- Rh7Si4Tb3 (001) surface (C2/m): r2SCAN γ_surf 1.80 J/m^2